| Compound | System | Theory | Remark | Ru-O bond length in the transition state (breaking bond) [Å] | TS imaginary mode frequency with a frozen slab (absolute value) [cm^-1] | Transition-state net Bader charge of the adsorbate [e] | ΔE_ZPE‡ for the forward reaction [eV] |
|---|---|---|---|---|---|---|---|
| the reaction Ru(acac)(CO)2* → Ru(CO)2* + acac* on Al/Ru-terminated RuAl(110) | acac: acetylacetonate | rev-vdW-DF2 | DFT didn't follow the whole path | 2.11 | 103 | -1.87 | -0.02 |